First-principles data

* ZrSiO4, (001) thin film, roughly 8 Å in thickness, outermost O sites occupied by Se: HSE06@PBE theoretical smallest direct gap 1.782 eV
* HfGeSi4N8 in Pm, monoclinic, neutral N monovacancy (VN) (site 8 of 8), supercell of 42 atoms: PBEsol largest shift of a host atom 0.181 Å
* AgBiSeS in P2/m, monoclinic: r2SCAN+D4 volume 23.3 Å³ per atom
* (100) ordered Zr0.5Ti0.5O2 surface in I-4m2, tetragonal, slab thickness = 3.9 Å: PBE ionization energy 7.15 eV